[r2SCAN+rVV10] Si(110), with one H on each top Si atom, GeH4 adsorbed, 1.25 nm² cell: dipole moment change per cell upon adsorption (positive end outward = positive) = 0.01 e Å, adsorption-energy ZPE correction = 0.02 eV, harmonic adsorption entropy at 250 °C and 1 bar = -103 J/(mol K)